DFT results

At the r²SCAN level, N$_{i}$ in rutile germanium dioxide [P4$_2$/mnm, #136] (remark: the spin is unsure; a lower state may be missing) shows a unpaired electrons (charge +1) of 0.0, a unpaired electrons (charge 0) of 1, a unpaired electrons (charge -1) of 0.0 and a local moment on the N atom (charge 0, in its PAW sphere) of 0.47 μB. According to HSE06 on r²SCAN geometries, ZnO (P63mc) with Be on 2.78% of the Zn sites (1.2×10²¹ cm⁻³) (periodic array of neutral dopants, at the undoped r2SCAN lattice, no spin-orbit coupling) (remark: not checked against measurements) has a dopant scattering potential for electrons (rms matrix element times cell volume, between states 0.60 Å⁻¹ apart and 1.05 eV from the band edge) of 41 eV Å³. According to scalar-relativistic MP2, a pair of neutral K and Ba atoms in vacuum (lowest state identified, spin-unrestricted SCF) (remark: unlike r2SCAN's) has a net number of unpaired spins (1 Å apart) of 1 and a net number of unpaired spins (1.4 Å apart) of 1. According to scalar-relativistic MP2, an isolated pair of neutral S and Ti atoms (lowest electronic state found, relative to the separate atoms) (remark: not checked against measurements) has an interaction energy (1 Å apart) of 69.01 eV, an interaction energy (1.1 Å apart) of 42.95 eV, an interaction energy (1.2 Å apart) of 27.59 eV, an interaction energy (1.3 Å apart) of 16.64 eV, an interaction energy (1.4 Å apart) of 8.673 eV and an interaction energy (1.5 Å apart) of 3.338 eV. At the optB88-vdW//PBE0-D3(BJ) level, the gas-phase reaction Al(C2H5)3 → Al(C2H5) + CH3CH2CH2CH3 (remark: not checked against measurements) shows a reaction enthalpy at 298 K of 113.4 kJ/mol. According to ωB97M-V//ωB97X-D3(BJ), electron-impact dissociative attachment of SiHFClBr gas forming SiHFBr and Cl⁻ (remark: not checked against measurements) has a thermochemical threshold energy at 0 K of 1.29 eV. At the transition-state theory on r²SCAN+rVV10 level, TiCl4 adsorbed on a full inhibitor layer of acetylacetone (enol) (bound by Hacac → C5H7O2* + ½ H2; 2.5 per nm²) on bare Ru(0001) (1.57 nm² cell) (remark: not checked against measurements; with estimated vibrations) shows a Arrhenius activation energy of molecular desorption (250 °C) of 0.69 eV, a log10 of the prefactor of molecular desorption in s⁻¹ (250 °C) of 16.2, a log10 of the rate constant of molecular desorption in s⁻¹ (150 °C) of 7.9, a log10 of the rate constant of molecular desorption in s⁻¹ (250 °C) of 9.5 and a log10 of the rate constant of molecular desorption in s⁻¹ (350 °C) of 10.6. At the transition-state theory on PBE0-D3(BJ) level, the gas-phase reaction AlH2(NMe2) → AlH + HNMe2 (remark: not checked against measurements) shows a log10 of the high-pressure rate constant in s⁻¹ (200 °C) of -15.8, a log10 of the high-pressure rate constant in s⁻¹ (300 °C) of -10.6 and a log10 of the high-pressure rate constant in s⁻¹ (400 °C) of -6.9. At the r²SCAN (VASP) level, one Se atom in place of Si at a (4,4) stacking fault (quadruple Shockley type) on the (0001) plane of silicon carbide (SiC) [P6$_3$mc, #186] (polytype: 4H, Zhdanov order: towards the Si face, charge: 0, reference: same defect at the cubic site in bulk) (remark: not checked against measurements; a lower structure may be missing) shows a site energy (0.9 Å from the fault's middle towards the anion face, in hexagonal stacking) of 0.211 eV, a site energy (1.6 Å from the fault's middle towards the cation face, in cubic stacking) of -0.036 eV, a site energy (3.5 Å from the fault's middle towards the anion face, in cubic stacking) of 0.073 eV, a site energy (4.1 Å from the fault's middle towards the cation face, in cubic stacking) of 0.106 eV and a site energy (14.2 Å from the fault's middle towards the cation face, in hexagonal stacking) of 0.284 eV. At the LAK ΔSCF on r²SCAN geometries level, amorphous InGaZnO4 of low density (5.53 g/cm³) (defect-free, quenched sample 6) (remark: such values missed their lab check; a learned potential made the glass) shows a change in the mean binding-energy difference O 1s less In 3d (relative to crystalline In2O3) of 0.25 eV, a change in the mean binding-energy difference O 1s less Ga 2p (relative to crystalline β-Ga2O3) of -0.14 eV and a change in the mean binding-energy difference O 1s less Zn 2p (relative to crystalline ZnO) of -0.09 eV. According to RPBE ΔSCF on r²SCAN+rVV10 geometries, an N atom (bonded to 2 C and Hf) of intact adsorbed Hf(NMe2)4 on bare W(110) (coverage 0.88 per nm²) (remark: its lab check passed, but had no case like this; at best metastable, as a reacted form is lower; the hole is probably overscreened in this small cell; a charge-transfer final state, so the main line may lie higher) has a core-level N 1s binding energy (from the Fermi level, calibrated to one measured line) of 398.22 eV. According to ωB97M-V//r²SCAN+rVV10, thiophene adsorbed on amorphous Si3N4 with 4.3 NH2 and 4.3 NH per nm² (adsorbed without dissociation, 0.86/nm²) (remark: not checked against measurements; one small patch, and a learned potential made the glass; the surface is metastable, as it has a lower form) has an adsorption energy (negative if bound) of -0.61 eV. At the transition-state theory on optB88-vdW//r²SCAN+rVV10 level, bis(ethylbenzene)molybdenum adsorbed on a full inhibitor layer of (dimethylamino)trimethylsilane (bound by SiMe3(NMe2) + H* → SiC3H9* + C2H7N; 2.8 per nm²) on amorphous SiO$_2$ with 4.1 OH/nm² (slab cell with a surface area of 1.45 nm²) (remark: not checked against measurements; one patch of a glass that a learned potential made; the slab has a lower form; with estimated vibrations) shows a Arrhenius activation energy of molecular desorption (250 °C) of 0.86 eV, a log10 of the rate constant of molecular desorption in s⁻¹ (150 °C) of 8.2, a log10 of the rate constant of molecular desorption in s⁻¹ (250 °C) of 10.1 and a log10 of the rate constant of molecular desorption in s⁻¹ (350 °C) of 11.5. At the rev-vdW-DF2 level, a single O-for-Ni substitution 0.5 Å under the mixed Ni–Si termination of NiSi(111) (O relaxes to an off-site position, axes chosen so that b < a < c) (remark: this method missed its lab check on pure metals) shows a substitution energy (O taken from gaseous H2O minus H2, Ni returned to ferromagnetic solid Ni) of 0.06 eV. According to ωB97M-V//ωB97X-D3(BJ), gaseous Rh(NMe2)3 (name: tris(dimethylamido)rhodium) has a Rh 4d share of the orbital emptied by vertical ionization of 68 %, a Rh 5s share of the orbital emptied by vertical ionization of 16 %, a N 2p share of the orbital emptied by vertical ionization of 10 % and a root-mean-square radius of the orbital emptied by vertical ionization of 1.4 Å. According to GGA-PBEsol, mitrofanovite Pt3Te4 [R-3m] (r2SCAN structure) (remark: without dispersion, so weakly bound layers or chains may lie too far apart) has a mean Fermi velocity of 7.19 ×10⁵ m/s.